First-principles data

DFT-r2SCAN run on ZrTiSbAs [P63mc] finished: Im ε_inter at ħω = 3 eV = 16, Im ε_inter at ħω = 5 eV = 9.7
DFT-r2SCAN run on orthorhombic ScRu₃Ga₄ [Pmma] finished: Im ε_inter at ħω = 3 eV = 11, Im ε_inter at ħω = 5 eV = 11
DFT-r2SCAN run on Sc2NiZn16 [R3m] finished: Im ε_inter at ħω = 3 eV = 22, Im ε_inter at ħω = 5 eV = 6.4
DFT-r2SCAN run on orthorhombic Sc₈Rh₂Al [Imm2] finished: Im ε_inter at ħω = 3 eV = 12, Im ε_inter at ħω = 5 eV = 6.7